First-principles data

formula & space group & theory & shear modulus [GPa] & Young's modulus [GPa] & Poisson ratio & density [g/cm³] & hydrostatic bulk modulus [GPa] & universal anisotropy index \\
\hline
Sr2CuO2Se & P4/mmm & r²SCAN & 44.7 & 113 & 0.27 & 5.46 & 77.0 & 1.1 \\